Task: estimate the r²SCAN+rVV10 result for Co substituting for Pd in L12 TiPd3 (space group Pm-3m) (1 in 24).
Answer: substitution energy 0.87 eV

Q: What does LAK give for Rh substituting for Sc in Sc4C3 (space group I-43d) (1 in 16) (remark: doubtful: it includes the strain energy of another functional's geometry)?
A: The substitution energy is 2.31 eV.

Q: What does MACE-MPA-0 (machine-learned potential) give for indium at the palladium position in PdTa2S6 (space group C2/m) (site fraction 1/5) (remark: doubtful: it includes the strain energy of another functional's geometry)?
A: The substitution energy is 1.08 eV.

Task: estimate the HSE06 result for manganese at the magnesium position in zincblende MgSe (site fraction 1/27).
Answer: substitution energy 0.73 eV